Calculated properties

fluorite-type lutetium dihydride
functional: WC
electronic density of states near the Fermi level (within about 0.2 eV): 0.193 states/eV per atom
average Fermi velocity: 7.164 10⁵ m/s

collapsed tetragonal Ca122
functional: vdW-DF
electronic density of states near the Fermi level (within about 0.2 eV): 0.636 states/eV per atom

L10 PtZn [P4/mmm]
functional: PBEsol
electronic density of states near the Fermi level (within about 0.2 eV): 0.214 states/eV per atom
average Fermi velocity: 11.61 10⁵ m/s
shear modulus (VRH average): 74.36 GPa
Young's modulus E in the Hill approximation: 198.9 GPa
elastic stiffness constant C11: 339.2 GPa
elastic stiffness constant C12: 113.1 GPa

C₃Hf₂Ta [P3̄m1]
functional: PBE
electronic density of states near the Fermi level (within about 0.2 eV): 0.222 states/eV per atom

GePdSi [P4/nmm]
functional: PBE
electronic density of states near the Fermi level (within about 0.2 eV): 0.478 states/eV per atom

luzonite AsCu₃S₄, lattice parameters set to Cu₃SbS₄ values
functional: PBEsol
electronic density of states near the Fermi level (within about 0.2 eV): 0.277 states/eV per atom

AgInNi₂ [Fm3̄m]
functional: PBEsol
electronic density of states near the Fermi level (within about 0.2 eV): 0.592 states/eV per atom
average Fermi velocity: 5.400 10⁵ m/s
elastic stiffness constant C11: 149.6 GPa
elastic stiffness constant C12: 155.0 GPa
elastic stiffness constant C44: 94.55 GPa

hexagonal niobium diboride
functional: PBE
electronic density of states near the Fermi level (within about 0.2 eV): 0.345 states/eV per atom
average Fermi velocity: 8.128 10⁵ m/s

MoZn3 [P63/mmc]
functional: PBE
remark: doubtful
electronic density of states near the Fermi level (within about 0.2 eV): 0.268 states/eV per atom

trigonal dititanium carbide [R3̄m]
functional: LDA (VWN)
electronic density of states near the Fermi level (within about 0.2 eV): 0.599 states/eV per atom
average Fermi velocity: 2.977 10⁵ m/s

Ga₂Y [P6/mmm]
functional: PBE
electronic density of states near the Fermi level (within about 0.2 eV): 0.418 states/eV per atom
average Fermi velocity: 6.413 10⁵ m/s

Ni₂Si₂Zr [I4/mmm]
functional: LDA
electronic density of states near the Fermi level (within about 0.2 eV): 0.565 states/eV per atom